Calculated properties

1. gallium zinc oxide (amorphous, 1 Ga per 2 Zn), O atom (neighbours Ga at 1.86 Å (which has 4 O), Ga at 1.88 Å (4 O), Zn at 2.02 Å (4 O); 3.78 Å from the defect) at an O vacancy (charge 0; the missing O was bonded to 1 Ga and 2 Zn; nearest metals Zn at 1.4 Å, Ga at 1.5 Å, Zn at 2.2 Å, Ga at 3.2 Å and Ga at 3.5 Å): r2SCAN with half a core hole (remark: such values missed their lab check; a learned potential made the glass) O K-edge XAS onset shift vs. the same atom in the defect-free structure -0.09 eV, shift of the intensity-weighted mean energy of the O K-edge absorption vs. the same atom with the defect absent 0.07 eV